Calculated properties

dehydrated amorphous SiO₂ surface exposing strained silicon atoms and bearing 1.4 free OH groups per square nanometer, C atom (in C4H8O; bonded to 2 H and 2 C; one of 2 alike) of reacted butanal (inserted into a surface Si-O bond), coverage 0.69 × 10¹⁴ cm⁻² by HSE06 ΔSCF on r²SCAN+rVV10 geometries (remark: not checked against measurements; one small patch, and a learned potential made the glass; the surface is metastable, as it has a lower form; other products may be lower) -> core-level C 1s binding-energy shift (relative to C bonded to 2 H and 2 C in gaseous butanal, 1.52 and 1.52 Å from its heavy neighbours) -0.57 eV
a-Al₂O₃ (7.2 F/nm²), Si atom (bonded to 3 C and Cl) of intact adsorbed SiMe3Cl, coverage 0.90 × 10¹⁴ cm⁻² by r²SCAN ΔSCF on r²SCAN+rVV10 geometries (remark: not checked against measurements; one small patch, and a learned potential made the glass; the surface is metastable, as it has a lower form) -> Si 2p3/2 binding energy shift relative to Si bonded to 3 C and one Cl in gas-phase SiMe3Cl 0.73 eV, initial-state part of the Si 2p3/2 shift (relative to Si bonded to 3 C and Cl in gaseous SiMe3Cl) 1.44 eV, final-state (screening) part of the Si 2p3/2 shift (relative to Si bonded to 3 C and Cl in gaseous SiMe3Cl) -0.71 eV
gas-phase dissociative ionization e⁻ + Nb(NtBu) → Nb⁺ + NtBu + 2 e⁻ by ωB97M-V//ωB97X-D3(BJ) (remark: not checked against measurements; unsure, as CCSD(T) disagrees; an atom's spin-orbit lowering may be too small) -> reaction threshold energy from thermochemistry at 0 K 11.63 eV
O vacancy near the interfaces of HfO₂ over SiO₂ on Si(110), within the amorphous HfO₂ layer, at a distance of 0.9 Å from its first boundary with SiO₂ (interface 2), site with 3 nearest-neighbor Hf by HISS (remark: one site in one model; a metastable level in HSE06; the same calculation in HSE06 missed its lab check) -> +1/0 trap level above the silicon valence band edge 0.85 eV
cyclic C(CHCH₂)CHCHCHCHCH adsorbed on the Mo(111) surface by detailed balance with unit sticking on optB88-vdW//rev-vdW-DF2 (remark: the same calculation in rev-vdW-DF2 missed its lab check on binding energies) -> log10(kd/s⁻¹) for desorption at 200 °C -13.2, log10(kd/s⁻¹) for desorption at 300 °C -7.6, log10(kd/s⁻¹) for desorption at 400 °C -3.7
the reactant complex of the gas-phase abstraction SiH3N(CH3)2 + Cl → SiH3N(CH2)(CH3) + HCl, doublet by PBE0-D3(BJ)//ωB97X-D3(BJ) (remark: not checked against measurements) -> relative enthalpy at 298 K (vs. separated reactants) -96.4 kJ/mol
unimolecular decomposition Ti(SH)₄⁻ → SH + Ti(SH)₃⁻ in vacuum by ωB97M-V//ωB97X-D3(BJ) (remark: not checked against measurements; unsure, as CCSD(T) disagrees) -> dissociation energy at 0 K 3.57 eV
gas-phase dissociative electron attachment e⁻ + AsH2(tBu) → AsH(tBu) + H⁻ by PBE0-D3(BJ)//ωB97X-D3(BJ) (remark: not checked against measurements) -> reaction threshold energy from thermochemistry at 0 K 2.43 eV
perovskite BaTiO3 with 1 N for O and 1 F for O in 8 formula units, lowest arrangement found, stress-free, space group Cm by r²SCAN+rVV10 (remark: not checked against measurements) -> mean bond distance around Ba 2.834 angstrom, minimum first-shell bond length R_min of Ba 2.746 angstrom, effective coordination number of Ba 11.9, maximum barium offset with respect to its site in the ideal structure 0.11 angstrom, mean bond distance around Ti 1.957 angstrom, minimum first-shell bond length R_min of Ti 1.836 angstrom
β-silicon nitride, Sb(N), charge +1, spin 1/2, on the N site with 3 Si at a mean 1.74 Å, about Cs symmetry, nucleus: Si with 4 N at 1.68 to 1.96 Å, 2.61 Å from the atom with the most spin by DD-PBE0 on HSE06 geometries (remark: this charge is never the stable one) -> integrated spin magnetization in the atom's Voronoi volume 0.141 electrons
F⁻ production by DEA to gas-phase HfH₂F₂ with HfH₂F as the neutral fragment by B2GP-PLYP-D3(BJ)//ωB97X-D3(BJ) (remark: not checked against measurements; a structure keeps a stray imaginary mode) -> reaction threshold energy from thermochemistry at 0 K 3.90 eV
a 6-atom Pt cluster on W(110), unreacted with the surface by RPBE (remark: the same calculation in r2SCAN+rVV10 missed its lab check) -> energy of the heaped or upright form less the flat-lying form 2.11 eV
titanium monosilicide (TiSi) (Pnma), V_Ti–C complex by PBEsol on rescaled r²SCAN geometries (remark: not checked against measurements) -> log₁₀ cv for 50% C trapping at 100 °C (cv in vacancies per host atom) -5.9, log₁₀ cv for 50% C trapping at 400 °C (cv in vacancies per host atom) -3.3, log₁₀ cv for 50% C trapping at 800 °C (cv in vacancies per host atom) -2.0
neutral Si atom interacting with a neutral Pd atom in vacuum, collision treated classically, repulsive wall only, lowest state found, as a function of relative translational energy by scalar-relativistic MP2 (remark: not checked against measurements) -> σm at 100 eV 3.60 Å²
aqueous oxidation of the Si-Si bond of SiH(GeH3)(SiH3)-SiH3 (a cluster model of SiGe) by HO2⁻, with 3 extra water molecules treated explicitly, 1 mol L⁻¹ etchant, oxidation via a multistep mechanism by r²SCAN-D4/SMD//B3LYP-D4 (remark: this method missed its lab check; the vibrations don't confirm a saddle) -> ΔG‡(TS1) vs. separated reactants (Si–O formation, 25 °C) 34.7 kJ/mol
amorphous Ga-Zn oxide (Ga:Zn = 2:1), O vacancy (charge +1; the missing O was bonded to 3 Ga; nearest metals Ga at 1.8 Å, Ga at 1.8 Å, Ga at 2.6 Å, Ga at 3.5 Å and Ga at 3.5 Å) by LAK on r²SCAN geometries (remark: not checked against measurements; a learned potential made the glass; this form is never the stable one in HSE06) -> overall ESR hyperfine broadening from In, Ga and H nuclei (standard deviation σ) 98.2 mT, standard deviation of the full EPR spectrum due to In, Ga and H hyperfine splittings excluding the largest-contributing nucleus 9.2 mT, effective fraction of the ~170-atom cell over which the spin is delocalised (participation ratio) 0.033
polar o-ZrO₂ with 3.12% of the cations replaced by Ba and 1.56% of the O sites left vacant as compensation, (001) film with εxx = εyy = 0% in the film plane, one Zr₃₁BaO₆₃ SQS supercell, homogeneous reversal, former spacer layers carrying the polarization afterwards and former polar layers acting as spacers by r²SCAN+rVV10 -> average relative displacement of anions and cations on polarization reversal 0.536 angstrom, anion effective charge Z_eff averaged over its displacement -1.97 e
V_O–2F complex near the interface of a-SiO₂ on a-InGaZnO₄, 2.2 Å from interface 1 on the amorphous InGaZnO₄ side by HSE06 hybrid DFT (remark: one site in one model; not checked against measurements) -> binding energy (positive if bound) relative to 2 separate atoms of interstitial F 5.1 Å into the amorphous InGaZnO₄, Fermi level at the CBM of amorphous InGaZnO₄ 2.61 eV
W-doped InGaZnO₄ (R3m, 6.25% of In sites, 7.7×10²⁰ cm⁻³), crystal with Ga and Zn in separate layers, periodic array of neutral dopants, at the undoped r2SCAN lattice, site symmetry 3m, no spin-orbit coupling by LAK on r²SCAN geometries (remark: not checked against measurements; its carriers are neither clearly free nor bound) -> energy change from undoped to doped crystal for the lowest majority-spin sublevel of the conduction band minimum -0.018 eV, spectral weight of the lowest level arising from conduction-band-edge splitting in the majority-spin channel 88 %, energy shift upon doping of the second-lowest majority-spin level of the split conduction band minimum 0.377 eV, spectral weight of the second-lowest level into which the conduction band edge splits (majority spin) 11 %
HfO₂ (polar orthorhombic, No. 29) doped with La on 3.12% of cation sites and F on 1.56% of anion sites, no applied stress, one quasirandom Hf₃₁LaO₆₃F supercell, lowest-energy route found for polarity inversion of 32 f.u., path unconstrained by HSE06 on r²SCAN+rVV10 geometries -> theoretical bandgap (at the transition state) 6.08 eV
Pca2_1 HfO₂ (101) slab in vacuum (8 cation layers), polar axis: c, adsorbed NH₃: 3 per face, cell area: 36 Å² by r²SCAN+rVV10 (remark: not checked against measurements; it may have no barrier to the lower form; only metastable) -> fraction of the bulk polar displacement present at the slab centre, along the bulk polar direction 56 %, magnitude of the in-plane cation–anion polar displacement at the film center 0.166 angstrom, cation off-centring towards the positive face, measured relative to the anions at the film centre 0.066 angstrom
acetic acid adsorbed on Si(100)-(2×1), with one F on each dimer atom, coverage 0.85 per nm², reacted: 1 of its O on 1 Si, 1 of its C on 1 Si, inserted into a surface bond, and in the surface 1 Si-Si bond opened by rev-vdW-DF2//r²SCAN+rVV10 (remark: not checked against measurements; other products may be lower) -> adsorption energy with surface reaction, referenced to the gas-phase molecule (exothermic negative) -1.24 eV
brookite-phase TiO₂ with 1 of the Ti sites in 16 formula units occupied by Ge, fully optimized at 0 GPa by HSE06 on r²SCAN+rVV10 geometries (remark: the same calculation in r2SCAN+rVV10 missed its lab check; these methods wrongly put other TiO2 phases below rutile; the brookite cell's phonons weren't tested) -> relative energy (rutile = 0) -29.0 meV per formula unit
outward diffusive transport of H at the mixed Al–Ni termination of NiAl(110), hydrogen at 1.4 atoms/nm², resurfacing from the most favorable site at most 2.15 Å deep to the most favorable surface site, quantum tunneling not included by rev-vdW-DF2 + harmonic transition-state theory (remark: not checked against measurements) -> decimal logarithm of the rate constant k in reciprocal seconds at 200 °C 9.6, decimal logarithm of the rate constant k in reciprocal seconds at 300 °C 10.2, decimal logarithm of the rate constant k in reciprocal seconds at 400 °C 10.6